Calculated properties

We ran rev-vdW-DF2 on MoO2(C2H5)I on the (110) surface of molybdenum and found that its d_min(Mo_ads-Mo_surf) is 2.48 Å, its d_min(C–Mo), adsorbate C to surface Mo is 2.60 Å, its d_min(I–Mo), adsorbate I to surface Mo is 2.90 Å, its d_min(O–Mo), adsorbate O to surface Mo is 2.09 Å, its maximum Mo-C bond length within the adsorbate is 2.53 Å and its length of the C–C bond in the adsorbed state is 1.52 Å.